DFT results

When the reaction Ti(CH3)2Cp2* → Ti(CH2)(CH3)Cp2* + H* on Si/Ti-terminated Ti5Si3(0001) is calculated with RPBE//rev-vdW-DF2 (remark: this method puts whole depositions too far uphill; the program warned about an electronic state; a bond is so stretched that an adsorbate may be little more than its pieces; an adsorbate's ring lies on the surface, and has nearly left its metal), the ΔE_rxn (species adsorbed separately) is -0.64 eV.